DFT results

compound	space group	method	static permittivity	experimental value
spinel MoNa₂O₄	-	r2SCANh	5.9	static permittivity 4.1 (ceramic, microwave, 13.394 GHz)
BiCu3O2(SeO3)2Cl	Pmmn	revPBE	22.0	-
rock-salt NiO	-	B3LYP	14.4	static permittivity 12 (static limit from optical data, optical measurements)
KTP-type RbTiO₅As	-	r2SCANh	16.9	-